Relaxed structures from a DFT study of Ti(NMe2)4 adsorbed on a free monolayer of WS2

They can include metastable forms and reference structures, such as a clean host or a free molecule. Learned potentials proposed many of the starting structures, and made any amorphous part.

A slab (C8H24N4S32TiW16), relaxed in r2SCAN+rVV10 with the first atom held:
85
Lattice="12.6823 0 0 -6.3411 10.9832 0 0 0 27" pbc="T T F"
S 1.585 0.915 5
S 4.758 0.916 5.002
S 7.926 0.916 5.007
S 11.094 0.916 5.002
S -0.002 3.663 5.003
S 3.172 3.664 5.003
S 6.342 3.661 5.009
S 9.51 3.662 5.009
S -1.586 6.407 5.007
S 1.585 6.409 5.004
S 4.756 6.407 5.007
S 7.926 6.405 5.009
S -3.171 9.151 5.004
S 0.001 9.153 5.005
S 3.17 9.154 5.005
S 6.341 9.151 5.004
W 0 1.831 6.562
W 3.169 1.832 6.561
W 6.341 1.83 6.57
W 9.51 1.83 6.569
W -1.585 4.577 6.57
W 1.585 4.576 6.565
W 4.755 4.577 6.57
W 7.926 4.576 6.573
W -3.171 7.322 6.57
W 0 7.323 6.568
W 3.17 7.323 6.568
W 6.341 7.322 6.569
W -4.756 10.068 6.564
W -1.586 10.068 6.565
W 1.585 10.07 6.569
W 4.756 10.068 6.566
S 1.585 0.916 8.126
S 4.75 0.916 8.121
S 7.926 0.914 8.139
S 11.101 0.917 8.122
S 0.001 3.66 8.129
S 3.169 3.66 8.129
S 6.339 3.66 8.135
S 9.513 3.66 8.135
S -1.584 6.408 8.133
S 1.585 6.404 8.126
S 4.754 6.408 8.133
S 7.926 6.408 8.134
S -3.172 9.154 8.13
S -0.001 9.155 8.13
S 3.171 9.155 8.13
S 6.343 9.154 8.129
H 4.782 10.225 10.434
H -1.539 10.219 10.451
H 5.879 1.524 10.614
H 1.617 8.481 10.562
H 10.078 1.561 10.72
H 0.708 7.078 11.138
H 2.485 7.055 11.145
C 1.604 7.692 11.326
C 4.43 9.988 11.45
H 4.191 8.924 11.481
C -1.19 10.028 11.477
H -0.986 8.959 11.569
C 6.089 1.24 11.656
C 9.908 1.217 11.752
N -0.016 10.805 11.796
N 3.285 10.784 11.82
H 6.955 1.819 11.984
H 5.282 10.167 12.127
H -2.031 10.273 12.146
H 9.08 1.801 12.164
H 10.807 1.473 12.334
H 5.227 1.565 12.26
Ti 1.625 10.161 12.574
N 1.605 8.268 12.65
H 0.685 6.654 13.646
H 2.454 6.623 13.658
C 1.581 7.29 13.707
N 1.612 10.799 14.376
H -0.475 10.927 14.519
H 3.7 10.823 14.562
H 1.584 7.789 14.676
C 6.755 0.128 15.124
C 9.15 0.071 15.148
H 6.741 1.182 15.443
H 9.209 1.124 15.464
H 0.34 10.499 16.035
H 2.834 10.443 16.062

A slab (C8H24N4S32TiW16), relaxed in r2SCAN+rVV10 with the first atom held:
85
Lattice="12.6823 0 0 -6.3411 10.9832 0 0 0 27" pbc="T T F"
S 1.585 0.915 5
S 4.753 0.912 5.005
S 7.921 0.911 5
S 11.096 0.911 4.998
S -0.001 3.66 5.002
S 3.169 3.659 5.006
S 6.338 3.658 5.006
S 9.507 3.659 4.999
S -1.589 6.404 5.003
S 1.582 6.403 5.006
S 4.752 6.402 5.006
S 7.924 6.403 5.003
S -3.174 9.149 5.002
S -0.004 9.148 5.003
S 3.167 9.146 5.002
S 6.339 9.148 5
W -0.003 1.828 6.562
W 3.168 1.828 6.566
W 6.339 1.827 6.567
W 9.509 1.825 6.558
W -1.588 4.572 6.563
W 1.582 4.573 6.568
W 4.753 4.573 6.569
W 7.924 4.574 6.566
W -3.175 7.318 6.566
W -0.004 7.318 6.566
W 3.168 7.319 6.568
W 6.339 7.318 6.565
W -4.76 10.066 6.562
W -1.589 10.064 6.566
W 1.583 10.064 6.563
W 4.753 10.064 6.561
S 1.581 0.914 8.126
S 4.753 0.91 8.13
S 7.926 0.912 8.126
S 11.094 0.912 8.124
S -0.005 3.657 8.128
S 3.167 3.657 8.131
S 6.34 3.657 8.131
S 9.51 3.652 8.118
S -1.59 6.401 8.128
S 1.581 6.404 8.131
S 4.755 6.405 8.131
S 7.924 6.406 8.134
S 6.337 9.15 8.121
S -3.178 9.15 8.126
S -0.002 9.15 8.126
S 3.168 9.151 8.128
H 8.238 4.479 10.447
H -5.037 10.1 10.432
H -1.958 4.553 10.549
H -1.965 8.133 10.55
H 6.056 8.154 10.948
H -0.294 7.951 11.096
H -1.067 9.551 11.11
C -1.239 8.479 11.299
C -4.591 9.942 11.426
H -3.531 10.197 11.36
C 8.234 4.844 11.485
C -2.056 4.921 11.582
H 7.312 5.415 11.623
H -1.192 5.553 11.798
N 9.396 5.652 11.775
C 6.518 8.213 11.946
N -4.768 8.585 11.88
H 8.186 3.958 12.138
H -5.073 10.663 12.106
H -2.004 4.037 12.238
H 6.396 7.24 12.43
H 5.938 8.944 12.531
Ti -3.433 7.39 12.588
N -1.731 8.228 12.633
H 0.144 8.113 13.588
H -0.606 9.715 13.617
C -0.82 8.637 13.67
N -3.926 7.053 14.403
H 9.44 5.076 14.482
H -1.246 8.419 14.649
H -4.737 8.971 14.651
C 8.963 5.818 15.123
C -4.577 8.054 15.221
H 8.012 5.399 15.487
H 7.129 7.703 15.588
H -3.078 5.969 16.005
H -3.972 8.305 16.105

A slab (C8H24N4S32TiW16), relaxed in r2SCAN+rVV10 with the first atom held:
85
Lattice="12.6823 0 0 -6.3411 10.9832 0 0 0 27" pbc="T T F"
S 1.585 0.915 5
S 4.756 0.913 5.003
S 7.925 0.911 5.002
S 11.096 0.913 4.999
S 0.001 3.658 5
S 3.172 3.658 5.003
S 6.342 3.658 5.004
S 9.51 3.656 5.001
S -1.585 6.403 4.997
S 1.585 6.403 5
S 4.756 6.402 5.001
S 7.927 6.402 4.999
S -0.001 9.148 5.001
S 3.168 9.148 4.999
S 6.341 9.149 4.997
S -3.17 9.152 4.998
W -0.001 1.829 6.563
W 3.17 1.827 6.565
W 6.341 1.827 6.565
W 9.511 1.826 6.564
W -1.586 4.572 6.561
W 1.585 4.573 6.563
W 4.757 4.573 6.566
W 7.928 4.573 6.565
W -3.169 7.32 6.559
W -0.001 7.317 6.563
W 3.171 7.319 6.562
W 6.341 7.319 6.561
W -4.757 10.066 6.559
W -1.586 10.064 6.564
W 1.584 10.063 6.563
W 4.755 10.063 6.559
S 1.583 0.912 8.126
S 4.755 0.911 8.128
S 7.925 0.909 8.126
S 11.099 0.908 8.12
S -0.002 3.661 8.127
S 3.17 3.658 8.127
S 6.343 3.658 8.129
S 9.515 3.658 8.129
S -1.589 6.399 8.122
S 1.587 6.403 8.124
S 4.758 6.405 8.127
S 7.929 6.409 8.122
S -0.001 9.146 8.128
S 3.171 9.149 8.125
S 6.341 9.15 8.123
S -3.174 9.151 8.121
H 9.607 1.636 10.394
H -0.05 6.629 10.522
H -2.124 7.889 10.503
H 8.324 4.853 10.627
H -0.619 2.192 10.667
H 7.122 6.001 11.23
H 6.821 4.253 11.34
C 9.469 1.96 11.437
C 7.597 5.028 11.432
H 8.457 2.359 11.533
C -0.306 6.283 11.536
C -2.355 7.5 11.508
H -3.44 7.434 11.605
C -0.884 2.434 11.709
H 0.162 5.305 11.672
N -1.735 6.216 11.728
N 10.451 2.943 11.823
H 9.538 1.054 12.06
H -0.156 3.162 12.077
H 0.166 6.985 12.242
H -1.992 8.256 12.225
H -0.754 1.513 12.298
Ti -2.569 4.688 12.563
N 8.249 4.996 12.721
C 7.353 5.21 13.828
H 6.855 6.189 13.759
H 6.561 4.446 13.858
N -1.854 4.639 14.334
H -1.482 6.7 14.426
H 10.621 2.566 14.563
H 7.904 5.17 14.767
C -1.37 5.805 15.04
C -1.705 3.434 15.121
H -0.307 5.702 15.307
H -0.653 3.26 15.395
H -1.923 5.964 15.978
H 10.407 3.495 16.059

A slab (C8H24N4S32TiW16), relaxed in r2SCAN+rVV10 with the first atom held:
85
Lattice="12.6823 0 0 -6.3411 10.9832 0 0 0 27" pbc="T T F"
S 1.585 0.915 5
S 4.755 0.915 5
S 7.928 0.915 5.002
S 11.095 0.916 5.003
S -0.001 3.661 4.999
S 3.171 3.661 4.999
S 6.341 3.661 4.998
S 9.513 3.661 5.001
S -1.586 6.405 5.001
S 1.583 6.409 4.998
S 4.755 6.408 4.998
S 7.926 6.407 4.999
S -3.171 9.153 5
S 0 9.153 5.002
S 3.17 9.156 5.001
S 6.34 9.153 5.001
W 0 1.83 6.562
W 3.171 1.831 6.562
W 6.341 1.83 6.561
W 9.511 1.832 6.566
W -1.586 4.576 6.565
W 1.586 4.578 6.559
W 4.756 4.578 6.561
W 7.926 4.576 6.561
W -3.171 7.322 6.562
W -0.002 7.322 6.564
W 3.169 7.324 6.559
W 6.34 7.323 6.562
W -4.757 10.068 6.562
W -1.585 10.069 6.562
W 1.585 10.069 6.565
W 4.755 10.068 6.564
S 1.585 0.915 8.126
S 4.756 0.916 8.125
S 7.925 0.917 8.128
S 11.097 0.916 8.128
S 0.005 3.661 8.118
S 3.171 3.663 8.124
S 6.341 3.66 8.119
S 9.508 3.664 8.13
S -1.587 6.407 8.127
S 1.585 6.408 8.124
S 4.752 6.41 8.121
S 7.926 6.405 8.123
S -3.171 9.154 8.122
S -0.002 9.152 8.127
S 3.17 9.152 8.126
S 6.342 9.152 8.127
H 6.126 5.366 10.412
H -1.423 3.1 10.491
H -0.237 5.284 10.57
H -3.293 7.107 10.564
H 6.971 3.042 11.01
H -2.312 8.458 11.146
H -4.083 8.589 11.123
H 6.809 6.749 11.282
C -3.245 7.901 11.322
C 6.486 5.712 11.393
C -1.73 3.287 11.532
C -0.596 5.394 11.605
H 9.998 2.776 11.683
N -1.844 4.698 11.813
H -0.709 6.461 11.81
N 7.559 4.884 11.885
C 7.162 3.498 11.994
H 5.617 5.696 12.07
H -0.981 2.804 12.18
H 0.199 5.003 12.26
H 7.935 2.907 12.493
H 6.239 3.392 12.587
Ti 9.254 5.445 12.61
N -3.302 7.338 12.651
H -2.273 8.889 13.64
H -4.035 9.054 13.632
C -3.215 8.323 13.698
N 9.279 4.842 14.423
H -1.366 4.375 14.523
H 7.218 5.164 14.649
H -3.264 7.837 14.672
C -2.257 4.347 15.151
C 8.073 4.801 15.223
H 10.272 3.309 15.486
H 7.848 3.779 15.562
H -2.062 4.949 16.051
H 8.168 5.426 16.123
